{"compound": "SrPb3O4", "space_group": "No. 6", "method": "r2SCAN+rVV10", "average electron effective mass [mₑ]": 0.35}
{"compound": "Ca2RuH6", "space_group": "No. 225", "system": "fixed Sr2RuH6 cell", "method": "optB88-vdW", "average electron effective mass [mₑ]": 0.75}
{"compound": "CaAl2Se4", "space_group": "No. 82", "method": "r2SCAN+D3(BJ)", "average electron effective mass [mₑ]": 0.28}
{"compound": "BeCdGe2P4", "space_group": "No. 82", "method": "PBEsol+D3", "average electron effective mass [mₑ]": 0.26}
{"compound": "FrBiBr6", "space_group": "No. 148", "method": "HSE", "average electron effective mass [mₑ]": 0.87}
{"compound": "Tl2PtIBr5", "space_group": "I4mm", "method": "r²SCAN", "remark": "doubtful", "average electron effective mass [mₑ]": 0.42}
{"compound": "K2CaMgAs2", "space_group": "No. 115", "method": "N12", "average electron effective mass [mₑ]": 0.16}
{"compound": "SrZn2P2", "space_group": "No. 139", "method": "SOGGA11", "average electron effective mass [mₑ]": 0.26}
{"compound": "ordered Mg1.5Zn0.5OS", "space_group": "No. 25", "method": "r²SCAN", "average electron effective mass [mₑ]": 0.31}
{"compound": "NaBaSb", "space_group": "No. 129", "method": "r²SCAN", "average electron effective mass [mₑ]": 0.32}
{"compound": "ordered Mo0.5W0.5O3", "space_group": "No. 35", "method": "r2SCAN+rVV10", "remark": "doubtful", "average electron effective mass [mₑ]": 0.44}
{"compound": "CsBiS2", "space_group": "No. 160", "method": "optB88-vdW", "average electron effective mass [mₑ]": 0.23}